Calculated properties

AbA BcB CaC AbA BcB CaC AbA BcB-stacked 8-layer WS₂, sites lettered from the bottom, anions in capitals / rev-vdW-DF2 (remark: not checked against measurements) / VBM energy with the top-side vacuum level set to zero: -5.453 eV / CBM energy referenced to the top-surface vacuum level: -4.603 eV
MoS₂ (3 layers, stacked AbA BcB CaC), sites lettered from the bottom, anions in capitals / rev-vdW-DF2 with spin-orbit coupling (remark: not checked against measurements) / VBM at Γ relative to the vacuum level above: -5.643 eV / contribution of layer 1 from the bottom to the valence band maximum: 15 % / contribution of layer 2 from the bottom to the valence band maximum: 58 % / contribution of layer 3 from the bottom to the valence band maximum: 28 % / E_C − E_vac,top at 0.53 of the Γ→K path: -4.609 eV / layer 1 character of the conduction-band minimum (bottom layer = 1): 42 %